With r2SCAN+rVV10, we obtain for NiCo3S4 (space group Pmn2_1, #31) (remark: the magnetic order is undecided) a largest atomic moment of 2.12 μB, a magnetisation of 0.08 T and a size of the spin polarisation at Fermi level of 98 %.

With r2SCAN+U, we obtain for Cu2WO5 (space group C2/m, #12) a volume of 13.5 Å³/atom.

With r2SCAN+rVV10, we obtain for Ni2Sc2Te5 (space group P2_1/m, #11) a volume of 25.8 Å³/atom.

Calculations on Co4Si3 (space group P21/m) with r2SCAN meta-GGA yield a net magnetic moment of 0.42 μB/atom.

Calculations on NiFeHfO5 (space group P-1) with r2SCAN+U yield a volume of 10.4 Å³/atom.

Calculations on CoPdSe2 (space group P42/mmc) (double counting: fixed, bands: r2scan, kelvin: 600) with r2SCAN+DMFT at 600 K with a fixed double counting yield a magnetic ions' share of the states at the poorer edge of the gap by DMFT, taken as 0 if there is no gap or a wide band sets it of 0.00 %.

Calculations on Al2RuVO6 (space group P-1) with r2SCAN+U yield a volume of 10.5 Å³/atom.

Calculations on SrTa2H6 (space group Fd-3m, #227) with r2SCAN meta-GGA yield a formation energy of -0.35 eV/atom.

With r2SCAN meta-GGA, we obtain for Ag3InHfO5 (space group Cmc2_1, #36) a formation energy of -1.62 eV/atom.

With r2SCAN+U, we obtain for Ba2CaCoFe2F14 (space group C2/c, #15) a volume of 13.6 Å³/atom.

Calculations on WRu (space group Pmma, #51) (NSP calculation) with r2SCAN meta-GGA yield a density of 16.07 g/cm³, a cohesive energy of 7.03 eV/atom and a states at Fermi level of 0.967 per eV per atom.

Calculations on Y2CoMn3O8 (space group Pm) with r2SCAN meta-GGA yield a formation energy of -2.57 eV/atom.

Calculations on Mn3TiN3 (space group P4/nmm, #129) with r2SCAN meta-GGA yield a largest atomic moment of 3.42 μB, a magnetisation of 0.00 T, a size of the spin polarisation at Fermi level of 0.00 % and a lead of parallel spins over the best other order of -222 meV per magnetic atom.

Calculations on NiGaMoO4 (space group Imma, #74) with r2SCAN+U yield a density of 6.25 g/cm³ and an energy above competing phases of 17 meV/atom.

Calculations on NiPd5Hg4 (space group P4/m, #83) with r2SCAN meta-GGA (remark: the magnetic order is undecided) yield a net magnetic moment of 0.10 μB/atom.

Calculations on MgAuInS2 (space group P2_1/m, #11) with r2SCAN+rVV10 yield a formation energy of -0.93 eV/atom.